DFT results

orthorhombic Mg13In3 (No. 38) by r²SCAN -> shear modulus of elasticity 16.7 GPa, Young modulus 44.2 GPa, transverse contraction ratio 0.32, calculated density 3.02 g/cm³, bulk modulus −V(∂P/∂V) 42.1 GPa, universal anisotropy index A^U 0.24
FeAsSe (P21/c) by r²SCAN -> shear modulus of elasticity 112 GPa, Young modulus 263 GPa, transverse contraction ratio 0.18, calculated density 7.40 g/cm³, bulk modulus −V(∂P/∂V) 135 GPa, universal anisotropy index A^U 0.27 [experimental value: density = 7.24 g/cm³ (arsenopyrite type, 298 K, X-ray density)]
YPt6Sb (P4/mmm) by r²SCAN -> shear modulus of elasticity 52.4 GPa, Young modulus 144 GPa, transverse contraction ratio 0.38, calculated density 17 g/cm³, bulk modulus −V(∂P/∂V) 198 GPa, universal anisotropy index A^U 0.73
cubic YAgZnAl (No. 216) by r²SCAN -> shear modulus of elasticity 31.2 GPa, Young modulus 83.6 GPa, transverse contraction ratio 0.34, calculated density 6.37 g/cm³, bulk modulus −V(∂P/∂V) 88.2 GPa, universal anisotropy index A^U 0.31